First-principles data

Calculations on the (010) face of BiMnO4 (space group Cmmm, No. 65) (10.1 Å film) with HSE06 yield a calculated band gap of 0.00 eV. Calculations on Al2Ga2Se3Te3 (space group P1, No. 1) with HSE06 yield a calculated band gap of 1.31 eV. With HISS, we obtain for the (10-10) face of BiInO2 (space group P63/mmc, No. 194) (8.7 Å film) a calculated band gap of 0.00 eV. With LDA, we obtain for the (100) face of BaCa8Sr4 (space group C2/m, No. 12) (18.9 Å film) a calculated band gap of 0.00 eV. Calculations on InPtSr (space group P213, No. 198) with HSE06 yield a calculated band gap of 0.00 eV. With HISS, we obtain for the (100) face of BaBiGePt2 (space group P21/m, No. 11) (19.1 Å film) a calculated band gap of 0.00 eV. With PBEsol, we obtain for the (10-10) face of AuCoCu4Sn6 (space group P-3m1, No. 164) (3.5 Å film) a calculated band gap of 0.00 eV. With HSE06, we obtain for the (110) face of LaPPt2Sn (space group P4/nmm, No. 129) (6.7 Å film) a calculated band gap of 0.00 eV. With LDA, we obtain for a 2D form of OPoTh (space group P4/nmm, No. 129) (2 layers) a calculated band gap of 0.51 eV. Calculations on the (010) face of Ni3Si4 (space group C2/m, No. 12) (9.0 Å film) with HSE06 yield a calculated band gap of 0.00 eV. Calculations on the (100) surface of Cd3Hg2S3Se2 (space group C2) (18.8 Å film) with HSE06 yield a calculated band gap of 1.44 eV. With HISS, we obtain for Au2Lu2Sn (space group P42/mnm, No. 136) a calculated band gap of 0.00 eV.